Simulation summary

r2SCAN+rVV10 run on monoclinic MgBe2Te3 (space group Cc) finished: calculated density = 4.57 g/cm3, formation energy with respect to competing phases = 45 meV atom⁻¹, atomization energy per atom = 3.46 eV/atom
r²SCAN run on tetragonal BeAl2GeN4 (space group I-42m) finished: calculated density = 4.04 g/cm3, formation energy with respect to competing phases = 38 meV atom⁻¹, atomization energy per atom = 5.41 eV/atom
r²SCAN run on cubic TiTaRe2 (space group Fm-3m) finished: calculated density = 16.00 g/cm3, formation energy with respect to competing phases = -8 meV atom⁻¹, atomization energy per atom = 7.44 eV/atom, electronic density of states at the Fermi level N(EF) = 0.49 per eV per atom
r2SCAN+U run on orthorhombic Ba2CoO4 (space group Pnma) finished: calculated density = 5.61 g/cm3, formation energy with respect to competing phases = -18 meV atom⁻¹
OFR2 run on TiPdGe (space group Pnma) finished: calculated density = 8.25 g/cm3, electronic density of states at the Fermi level N(EF) = 0.12 per eV per atom
r2SCAN+rVV10 run on anti-Th3P4-type Gd4Bi3 finished: calculated density = 9.95 g/cm3, formation energy with respect to competing phases = -21 meV atom⁻¹, atomization energy per atom = 4.56 eV/atom, electronic density of states at the Fermi level N(EF) = 0.21 per eV per atom
r2SCANh run on PrY17Ir6O36 (space group P1) finished: calculated density = 6.87 g/cm3, formation energy with respect to competing phases = 61 meV atom⁻¹
r2SCAN+U run on CaZnGeO4 (space group Pnma) finished: calculated density = 4.45 g/cm3, formation energy with respect to competing phases = 18 meV atom⁻¹
r2SCAN+U+rVV10 run on SrMn2F6 (space group Pnma) finished: calculated density = 4.05 g/cm3, formation energy with respect to competing phases = 12 meV atom⁻¹
r²SCAN run on hexagonal Zr5Sb3Se (space group P63/mcm) finished: calculated density = 7.71 g/cm3, formation energy with respect to competing phases = 33 meV atom⁻¹, atomization energy per atom = 5.25 eV/atom, electronic density of states at the Fermi level N(EF) = 0.61 per eV per atom
r2SCAN+rVV10 run on BiNi2Te2 (space group P63/mmc) finished: calculated density = 8.87 g/cm3, formation energy with respect to competing phases = 10 meV atom⁻¹, atomization energy per atom = 3.65 eV/atom, electronic density of states at the Fermi level N(EF) = 0.54 per eV per atom
r2SCAN+rVV10 run on Sc2OsSn (space group Fm-3m) finished: calculated density = 8.86 g/cm3, formation energy with respect to competing phases = 154 meV atom⁻¹, atomization energy per atom = 5.55 eV/atom, electronic density of states at the Fermi level N(EF) = 0.31 per eV per atom
r2SCAN+rVV10 run on ε-Ti2N (space group P42/mnm) finished: calculated density = 4.98 g/cm3, formation energy with respect to competing phases = -52 meV atom⁻¹, atomization energy per atom = 6.38 eV/atom, electronic density of states at the Fermi level N(EF) = 0.45 per eV per atom; vs expt.: density = 4.91 g/cm³ (X-ray density)
r2SCAN+rVV10 run on cubic barium dichloride (space group Fm-3m) finished: calculated density = 3.57 g/cm3, atomization energy per atom = 4.63 eV/atom; vs expt.: BaCl2 (Pnma): density = 3.856 g/cm³ (297 K), cohesive energy = 1282 kJ/mol (298 K, standard enthalpy of atomisation)
r2SCANh run on monoclinic Mg8Cd4Zn3SnS16 (space group Cm), spin polarization neglected finished: calculated density = 3.32 g/cm3
r2SCAN+rVV10 run on orthorhombic MgZn2S3 (space group Cmc21) finished: calculated density = 3.41 g/cm3, formation energy with respect to competing phases = 27 meV atom⁻¹, atomization energy per atom = 3.58 eV/atom
r2SCAN+rVV10 run on Zn3Bi4Sb2 (space group P-1) finished: calculated density = 8.55 g/cm3, formation energy with respect to competing phases = 143 meV atom⁻¹, atomization energy per atom = 2.20 eV/atom, electronic density of states at the Fermi level N(EF) = 0.28 per eV per atom
r2SCANh run on rock-salt ZrN (space group Fm-3m) finished: calculated density = 7.29 g/cm3, formation energy with respect to competing phases = 29 meV atom⁻¹; vs expt.: density = 7.09 g/cm³ (cubic, 298 K)
r2SCAN+rVV10 run on monoclinic BaHg3Bi2 (space group C2/m) finished: calculated density = 10.33 g/cm3, formation energy with respect to competing phases = 26 meV atom⁻¹, atomization energy per atom = 1.96 eV/atom, electronic density of states at the Fermi level N(EF) = 0.32 per eV per atom
r2SCAN+rVV10 run on orthorhombic SrLuCuS3 (space group Cmcm) finished: calculated density = 5.62 g/cm3, formation energy with respect to competing phases = -51 meV atom⁻¹, atomization energy per atom = 5.24 eV/atom
r²SCAN run on tetragonal Cr11Ru4 (space group P42/mnm) finished: calculated density = 8.53 g/cm3, formation energy with respect to competing phases = 263 meV atom⁻¹, atomization energy per atom = 3.97 eV/atom, electronic density of states at the Fermi level N(EF) = 0.89 per eV per atom
r2SCAN+U run on orthorhombic cobalt dititanate (CoTi2O5) (space group Cmc21) finished: calculated density = 4.22 g/cm3, formation energy with respect to competing phases = 30 meV atom⁻¹
r2SCAN+U run on orthorhombic triiron tetraoxide (Fe3O4) (space group Imma) finished: calculated density = 5.11 g/cm3; vs expt.: Fe3O4 (magnetite, Fd-3m): density = 5.2 g/cm³ (synthetic)
PBEsol run on tetragonal Ti3B2 (space group P4/mbm) finished: calculated density = 4.79 g/cm3, formation energy with respect to competing phases = 87 meV atom⁻¹, electronic density of states at the Fermi level N(EF) = 1.17 per eV per atom